Simulation summary

gaseous MgBr(NH2), name: amidobromomagnesium
functional: ωB97M-V//ωB97X-D3(BJ)
contribution of nitrogen 2p atomic orbitals to the molecular orbital that loses an electron on vertical ionization: 98 %
rms radius of the orbital vacated by ionization without geometry relaxation: 1.2 Å

w-aluminium nitride, H-N pair (Hᵢ–Nᵢ), in its lowest form at each charge
functional: hybrid DFT (HSE06)
remark: not checked against measurements
ε(1+/0) − E_v: 1.89 eV
pressure coefficient of the (+1/0) transition level relative to the valence band maximum: -7 meV/GPa
∂(E_CBM − ε(+1/0))/∂P: 50 meV/GPa

the reaction HI* → H* + I* on Al/Ni-terminated NiAl(110) precovered with 4.3 I per nm², 0.94 nm² cell
functional: harmonic transition-state theory on optB88-vdW//rev-vdW-DF2
remark: the same calculation in rev-vdW-DF2 missed its lab check on clean surfaces' barriers; any barrier to entering the layer is left out
log10(s_r) at 300 °C, with s_r the reactive sticking coefficient without blocking by the layer: -0.1

a-Si₃N₄ with 4.3 NH₂/nm² and 4.3 NH/nm², reaction N-H* + HfI4 → N-HfI3* + HI, 1.16 nm² cell, gas at 10 Pa
functional: transition-state theory on optB88-vdW//r2SCAN+rVV10
remark: r2SCAN+rVV10 missed its lab check on sticking probabilities; includes a surface proton's move; its edge-sharing tetrahedra may be unusually reactive; one patch of a glass that a learned potential made; the slab has a lower form
Arrhenius activation energy for reaction from the adsorbed state (250 °C): 0.93 eV
log10 of the rate constant from the adsorbed state in s⁻¹ at 250 °C: 2.8

orthorhombic (Pca2_1) HfO₂(111) ferroelectric capacitor with N-terminated WN(0001) electrodes at zero bias, 6 cation planes thick, NiAs-type WN strained to fit the film, abrupt single-domain model, polarization counted from cubic fluorite
functional: r2SCAN+rVV10
remark: not checked against measurements; the electrode is strained by up to 5.0%; an electrode reconstructed
polarization along the film normal for the mid-film structure at zero electric field, with respect to cubic fluorite: 39.1 μC cm⁻²
dielectric displacement at the film centre: 41.7 μC cm⁻²
out-of-plane lattice strain in the center of the film relative to bulk under the same in-plane strain: -0.1 %

the gas-phase addition MoO2Br2 + SiH2Cl2 → MoO(SiH2ClO)Br2Cl
functional: transition-state theory with Eckart tunneling on PBE0-D3(BJ)//ωB97X-D3(BJ)
remark: not checked against measurements; may be far slower at low pressure
log10 k at 100 °C (high-pressure limit, k in cm³ molecule⁻¹ s⁻¹): -25.1
log10 k at 200 °C (high-pressure limit, k in cm³ molecule⁻¹ s⁻¹): -23.0
log10 k at 300 °C (high-pressure limit, k in cm³ molecule⁻¹ s⁻¹): -21.7
log10 k at 400 °C (high-pressure limit, k in cm³ molecule⁻¹ s⁻¹): -20.7

aqueous species Si(NHSiH₃)(NH₂)₂–NHSiH₃, before any attack on the bond shown by the dash
functional: ωB97M-V/SMD//B3LYP-D4
Wiberg bond order (WBO) of the silicon–nitrogen bond to the leaving group: 0.76
intrinsic atomic orbital (IAO) charge on the Si center: 1.74 e
q_IAO(leaving N): -1.20 e
HOMO energy: -9.360 eV
lowest unoccupied molecular orbital (LUMO) energy (state may be diffuse): 0.837 eV

bare α-Al2O3(0001), Hf atom (bonded to 4 N, and to 3 O of the surface) of intact adsorbed Hf(NEtMe)4, coverage 0.73 per nm²
functional: HSE06 ΔSCF on r2SCAN+rVV10 geometries
remark: its lab check passed, but had no case like this; its calibration, in a metal, may not carry over; less sure for a transition metal in a compound
Hf 4f7/2 XPS binding energy referred to the vacuum level of the surface before adsorption and calibrated to a single measured peak: 22.00 eV

CHC/CoSi(100) adsorption system (Co/Si-terminated, precovered with 15.4 Si atoms nm⁻²), 1.17 nm² cell
functional: RPBE//rev-vdW-DF2
remark: the same calculation in rev-vdW-DF2 missed its lab check on clean surfaces; the surface itself rearranges
E_f (vs. CH₄(g), H₂(g)): 3.37 eV
adsorption energy penalty vs. the clean surface (positive = weaker binding): -0.40 eV

monoclinic hafnium(IV) oxide, Si-on-Hf substitution, charge +1, spin 1/2, about C1 symmetry, nucleus: Hf with 7 O at 2.05 to 2.23 Å, 2.19 Å from the atom with the most spin
functional: r2SCAN on HSE06 geometries
remark: the isotropic part lacks core polarization
A_iso(¹⁷⁷Hf): -9.59 MHz
b(¹⁷⁷Hf) in A∥ = a + 2b: 0.33 MHz

gaseous AsH(OtBu), name: (tert-butoxo)hydridoarsenic
functional: ωB97M-V//ωB97X-D3(BJ)
remark: not checked against measurements
EA_ad: 1.02 eV

reaction TiCpCl3* → Ti(cyclo[CCHCHCHCH])Cl3* + H* on Si-terminated C54-TiSi2(111) precovered with 7.3 CH3 per nm², 1.36 nm² cell
functional: optB88-vdW//rev-vdW-DF2
remark: the same calculation in rev-vdW-DF2 missed its lab check on clean surfaces' barriers; the surface itself rearranges; counts from the reactant's rearranged layer; the top may be too high, as its layer is in a higher form than the reactant's; may include a further rebuilding of the surface
transition-state energy relative to the gas-phase reactant: 1.57 eV
change in transition-state energy from the clean surface, with both energies relative to the gas: 1.24 eV

underdense amorphous InGaZnO₄ of density 4.75 g/cm³, In atom (neighbours O at 2.06, 2.09, 2.11 and 2.12 Å; nearest metal Ga at 3.12 Å; 2.24 Å from the defect) at an O vacancy (charge +1; the missing O was bonded to 3 In; nearest metals In at 2.0 Å, In at 2.2 Å, In at 2.3 Å, Ga at 3.3 Å and Ga at 3.7 Å)
functional: HSE06 on r2SCAN geometries
remark: not checked against measurements; a learned potential made the glass; this method's Ga and In couplings were 30 to 70% too small in two measured radicals; the isotropic part lacks core polarization; this form is never the stable one in HSE06
A_iso(¹¹⁵In): 448 MHz
¹¹⁵In A-tensor principal value (smallest by absolute value): 432 MHz
intermediate-magnitude principal value of the ¹¹⁵In hyperfine tensor: 435 MHz
largest-magnitude eigenvalue of the In-115 hyperfine matrix: 476 MHz

gas-phase reaction Ru(EtCp)(dmpd) + C6H5OH → Ru(OC6H5)(EtCp) + Hdmpd, second reactant: a molecular model of a phenolic hydroxyl; surface modeled: an oxidised carbon mask, or a resist; Hdmpd: 2,4-dimethyl-1,3-pentadiene, dmpd: 2,4-dimethylpentadienyl
functional: ωB97X-D3(BJ)
Ru–C interatomic distance for the bond that reacts in the first reactant: 2.13 Å
Ru–C Mayer bond order in the first reactant (reacting bond): 2.96
Hirshfeld charge q_Ru in reactant 1: 0.34 e
H–O bond length (reacting bond, second reactant): 0.96 Å
MBO of the reacting H–O bond in reactant 2: 0.96

TiN (titanium(III) nitride) (No. 225), under a constant hydrostatic pressure of 8 GPa, in tension along [111], other stresses relaxed, stress and strain counted from the hydrostatic state
functional: DFT (r2SCAN)
strain enthalpy at 1% tensile strain: 1.4 meV/atom
strain enthalpy at 2.5% tensile strain: 8.6 meV/atom
strain enthalpy at 5% tensile strain: 33.4 meV/atom
strain enthalpy at 7.5% tensile strain: 73.5 meV/atom
strain enthalpy at 10% tensile strain: 128.3 meV/atom
strain enthalpy at 12.5% tensile strain: 196.8 meV/atom

C-covered IrAl(110) surface with Al/Ir termination (atomic C adlayer), 1.02 nm² cell
functional: r2SCAN+rVV10//rev-vdW-DF2
remark: not checked against measurements; the surface itself rearranges; at best metastable in rev-vdW-DF2; may be far too high, as forms that rebuild the surface were set aside
mean formation energy per adsorbate at 9.8 per nm², against CH₄(g) and H₂(g): 3.34 eV

O vacancy with added S near the amorphous SiO₂/amorphous InGaZnO₄ interface (model 2), 1.3 Å into the amorphous InGaZnO4 from interface 2
functional: HISS
remark: one site in one model; a lower structure may be missing; includes a wider rearrangement of the stack; its depth differs with its charge; not checked against measurements
detachment energy of sulfur as a free atom, with the charge state staying at +2: 2.56 eV

gas-phase dissociation tBu-amd⁻ → (CH3)2CNC(CH3)NC(CH3)3 + CH3⁻, parent molecule: the neutral radical of the N,N'-di-tert-butylacetamidinato ligand
functional: ωB97M-V//ωB97X-D3(BJ)
remark: not checked against measurements
ΔE of dissociation at 0 K: 2.63 eV

amorphous In-Ga-Zn oxide (In:Ga:Zn = 3:1:1), H atom (neighbours Ga at 1.59 Å (which has 3 O), In at 2.17 Å (5 O); nearest O at 2.72 and 2.76 Å) at an O vacancy holding one H (charge +1; as H on metal; the missing O was bonded to 2 In, 1 Ga and 1 Zn; nearest metals Ga at 1.9 Å, In at 2.4 Å, In at 2.5 Å, Zn at 2.6 Å and In at 3.4 Å)
functional: HSE06 on r2SCAN geometries
remark: such values missed their lab check, which had only other elements; a learned potential made the glass
NQCC C_Q for ²H: 0.084 MHz
quadrupole asymmetry parameter η: 0.04

gas-phase dissociative electron attachment e⁻ + GeMe2(OMe) → GeMe(OMe)⁻ + CH3
functional: PBE0-D3(BJ)//ωB97X-D3(BJ)
remark: not checked against measurements
reaction threshold energy from thermochemistry at 0 K: 1.16 eV

Ge (germanium) (No. 227), Ge vacancy at the Lomer edge dislocation, Burgers vector 1/2⟨110⟩, line along ⟨110⟩, glide plane (001), core structure: 5/7 ring, one defect per 16.1 Å of line
functional: dielectric-dependent r2SCAN hybrid on r2SCAN geometries
remark: the same calculation in r2SCAN missed its lab check in Si; an electronic state is unsure; the crystal between the cell's cores is strongly sheared
binding energy to the dislocation in charge state 0 (positive = attractive): 1.38 eV

gaseous SnH2Me⁻, singlet, anion of: dihydrido(methyl)tin
functional: ωB97X-D3(BJ)
distance from the tin centre to a ligand hydrogen atom: 1.798 Å
distance between the tin and carbon atoms: 2.236 Å
angle between the Sn–C and Sn–H bonds: 95 degrees
H–Sn–H angle: 93 degrees

YPd (Cmcm)
functional: r2SCAN+SOC + Boltzmann transport
remark: the same calculation in r2SCAN missed its lab check
λ_a at 295 K, electron mean free path from (ρλ)_a/ρ_ph,a: 7.88 nm
electron mean free path λ along b at 295 K, from the ρλ product and the phonon-limited resistivity: 8.40 nm
electron mean free path λ along c at 295 K, from the ρλ product and the phonon-limited resistivity: 8.05 nm
current-weighted average electronic mean free path in the a direction at 295 K: 8.75 nm
current-weighted electron mean free path along the b axis at 295 K: 8.78 nm
current-weighted electron mean free path along the c axis at 295 K: 8.70 nm

the reaction MoCl4* + SiCl3* → MoCl3* + SiCl4* on Si-terminated Mo3Si(110)
functional: rev-vdW-DF2
remark: this method puts whole depositions too far uphill
ΔE of reaction with adsorbates at infinite separation: 0.75 eV

diamond cubic Si (Fd-3m), vacancy of Si next to a vacancy of Si, net spin 1 μB at charge -1 and 0 μB at charge -2
functional: hybrid DFT (HSE06)
remark: the spin is unsure; may be a broken-symmetry spin state; such energies were too low in their lab check
vertical excitation energy from the defect level to the CBM, initial charge state -2: 0.35 eV
vertical PL energy, valence band hole captured by the defect at q = -2: 0.79 eV

COOH adsorbed on Ru(0001) precovered with 1.3 (EtCp) per nm², 1.59 nm² cell
functional: rev-vdW-DF2
remark: this method missed its lab check on clean surfaces
formation energy relative to H₂O(g), CH₄(g) and H₂(g): 0.88 eV

amorphous In-Ga-O with In:Ga = 1:2, O atom (bonded to 3 Ga; 2.57 Å from the defect) at an O vacancy (charge 0; the missing O was bonded to 4 Ga; nearest metals Ga at 1.8 Å, Ga at 2.1 Å, Ga at 2.3 Å, Ga at 2.3 Å and Ga at 3.2 Å)
functional: HSE06 on r2SCAN geometries
remark: such values missed their lab check; a learned potential made the glass
¹⁷O C_Q: 6.44 MHz

Y₃Al₅O₁₂ garnet, Ta-on-Y substitution
functional: DD-RSH-CAM
emission linewidth at room temperature for hole capture by the +1 charge state: 0.72 eV

SiO2 on Si0.75Ge0.25(001) strained to Si, O atom (bonded to 2 Si at 1.61 to 1.67 Å with an angle of 137°; 2.8 Å from the defect's centre; 0.7 Å into the amorphous SiO2 from the interface) at interstitial H (charge -1; 3.3 Å into the amorphous SiO2 from the interface) in a stack
functional: PBEsol ΔSCF on HSE06 geometries
remark: atoms' shifts narrowly missed their lab check; one small model of the interface; the alloy is an ordered stand-in; a bond of the stack has broken
ΔE_B(O 1s) referenced to the average line position inside the a-SiO₂ layer without the defect: -1.53 eV
O 1s ΔBE (initial-state part, ref. mean BE inside a-SiO₂ without the defect): -0.47 eV
ΔBE(O 1s), final-state component, w.r.t. avg. BE inside defect-free a-SiO₂: -1.06 eV

magnesium solute at the Σ9 (114)[11̄0] coincidence-site-lattice symmetric tilt boundary in bcc molybdenum, substituting for Mo 2.9 Å from the boundary plane, one solute atom per 0.84 nm²
functional: DFT (r2SCAN)
remark: this method missed its lab check
segregation energy relative to a substitutional site in bulk Mo (negative = favorable segregation): 0.00 eV

gaseous AlCl2(Me-amd), name: dichloro(N,N'-dimethylacetamidinato)aluminium
functional: ωB97M-V//ωB97X-D3(BJ)
remark: the ion is at best metastable
C-centred 2p character of the orbital holding the additional electron in the structurally relaxed anion: 44 %
N-centred 2p character of the orbital holding the additional electron in the structurally relaxed anion: 26 %
H-centred 1s character of the orbital holding the additional electron in the structurally relaxed anion: 10 %
C-centred 2s character of the orbital holding the additional electron in the structurally relaxed anion: 5 %
Al-centred 3p character of the orbital holding the additional electron in the structurally relaxed anion: 5 %
fraction of the relaxed anion's excess-electron orbital outside the occupied free-atom shells: 7 %

MgO (magnesium monoxide) (No. 225), Pd-on-Mg substitution, in its lowest form at each charge
functional: DFT (r2SCAN)
remark: not checked against measurements
relaxation volume of the defect with charge -1, electron chemical potential at the VBM: 10.4 Å³
relaxation volume at charge -1, Fermi level at the bottom of the conduction band: 0.6 Å³